Computed values

formula	symmetry	system	method	remark	result	observed
BSe	Fmm2, #42	-	PET-MAD-S 1.6+D3(BJ) (machine-learned potential)	-	average volume per atom 16.0 Å^3/atom	-
AlB₃N₄	Pm, #6	-0.5% uniaxial strain along [001]	r²SCAN+rVV10	-	unit cell dimension a 4.460 Å; b-axis lattice constant 2.624 Å; unit-cell parameter c 5.182 Å; volumetric mass density 3.188 g cm⁻³; mean nearest-neighbor separation 1.538 Å; minimum distance from N to its nearest neighbors 1.469 Å	-
PtIrGe2	Pmc21	-	r²SCAN+rVV10	-	density of electronic states g(E) within roughly 0.2 eV on either side of the Fermi level 0.141 states/eV per atom	-
Ti6C	P-31m	-	DFT-PBEsol	-	lowest zone-center optical phonon frequency (negative if imaginary) 125.0 cm^-1	-
half-Heusler RhZrSb	-	-	DFT-r2SCAN	-	average volume per atom 20.8 Å^3/atom	-
V₂Mg₃O₈	Cmce, #64	+1% biaxial strain in the (001) plane, other dimensions held	DD-RSH-CAM	-	theoretical Eg^dir 6.952 eV	unstrained V2Mg3O8 (Cmce): optical gap 3.85 eV (fundamental absorption boundary, optical absorption)
Al₃AgCu₂O₆	C2/m, #12	-	DFT-r2SCAN	-	theoretical band gap 2.05 eV	-
Al₄Ga₂N₃As₃	Cm, #8	-0.8% uniaxial strain along [100]	DFT-PBEsol	-	density of electronic states g(E) within roughly 0.4 eV on either side of the Fermi level 0.079 states/eV per atom; E_strain 0.321 meV per atom; uniaxial stress (tension positive) -0.846 GPa	-
YCaSi₂	Amm2, #38	-	DFT-PBEsol	-	bulk modulus 75 GPa	-
CsZnInBr4Cl2	C2	-	DFT-HSE06	-	E_form -1.33 eV/atom	-
AlB2AsPSb	Cm	-	DFT-HSE06	-	average nearest-neighbor distance for phosphorus atoms 2.040 Å; average nearest-neighbor distance for arsenic atoms 2.147 Å	-
ScTi2PtN	I4/mcm	-	DFT-PBEsol	-	E_form -1.38 eV/atom	-
BiIn₂SbS₆	Pmn2₁, #31	-	SOGGA	doubtful	orientationally averaged effective hole mass (harmonic average) 0.852 m₀	-
Ga₂AgAsSe₂	I4̄m2, #119	-	HLE17	-	orientationally averaged effective hole mass (harmonic average) 0.213 m₀	-
Sn₂PtCdO₆	Cmmm, #65	+1.5% uniaxial strain along [001]	MACE-MPA-0 (machine-learned potential)	-	average volume per atom 13.2 Å^3/atom	-
MoRe₂S₃Se₂Te	Cm, #8	-	r²SCAN+rVV10	doubtful: the gap is so narrow that the bands may be inverted	orientationally averaged effective hole mass (harmonic average) 1.402 m₀	-
MgLaY	I4mm	+3.38% shear strain between [110] and [001]	r²SCAN+SOC	-	density of electronic states g(E) within roughly 0.4 eV on either side of the Fermi level 1.149 states/eV per atom; E_strain 3.799 meV per atom; shear stress 1.162 GPa	-
BaGa2PbO6	R-3	-	HISS	-	CBM effective mass 0.41 m₀	-
NbW₂Ta	C2/m, #12	-	DFT-r2SCAN	-	⟨dNN⟩ (Nb site, 8-fold coordination) 2.793 Å	-
Cs2PbZnF6	Fm-3m	-	DFT-PBEsol	-	bulk modulus 59 GPa	-
VCoAs	P4/nmm	-	DFT-r2SCAN	-	density of electronic states g(E) within roughly 0.4 eV on either side of the Fermi level 1.029 states/eV per atom; maximum zone-centre vibrational frequency of the computational cell 323.9 cm^-1	-
Ca₂BaSeO₆	R3̄, #148	-	r²SCAN+D4	-	average ε∞ 3.559; long-wavelength refractive index n∞ averaged over polarisation directions 1.887; optical birefringence (extraordinary minus ordinary) -0.014	-
Be3CdZn2Se6	P3m1	-	PBE0	-	theoretical band gap 3.02 eV	-
RbSbTe₂	R3m, #160	-	DFT-PBEsol	-	orientationally averaged effective hole mass (harmonic average) 0.979 m₀; polycrystalline shear modulus in the Voigt-Reuss-Hill approximation 14.94 GPa; Young's modulus (Voigt–Reuss–Hill average) 38.10 GPa; elastic stiffness c11 46.28 GPa; elastic stiffness c12 18.26 GPa	-
PtSeS	P3m1, #156	-	HSE06+D3(BJ)	-	theoretical band gap 0.49 eV	-
Ni₂ScP₂	P3̄m1, #164	-	DFT-PBEsol	doubtful: the average over energy may be far from the value at the Fermi level itself, and can even change the other way	density of electronic states g(E) within roughly 0.2 eV on either side of the Fermi level 0.770 states/eV per atom	-
LaBaTeS	C2/m, #12	-	PET-OMAD-S (machine-learned potential)	-	average volume per atom 31.6 Å^3/atom	-
La3FeGe	P4mm	-	AM05	-	density of electronic states g(E) within roughly 0.2 eV on either side of the Fermi level 0.510 states/eV per atom	-
InScLa₂O	P4/mmm, #123	-	OFR2	-	theoretical band gap 0.00 eV	-
Cd₂Pb₂S₃Te	Cm, #8	-0.8% uniaxial strain along [010]	WC	-	theoretical band gap 0.56 eV	-
Al₄SrO₇	C2/c, #15	+2% biaxial strain in the (001) plane, other dimensions held	DFT-r2SCAN	without LO-TO splitting	top zone-centre optical mode 931 cm^-1	-
CoMnLaP₂	I4̄m2, #119	-	DFT-r2SCAN	without LO-TO splitting	top zone-centre optical mode 434 cm^-1	-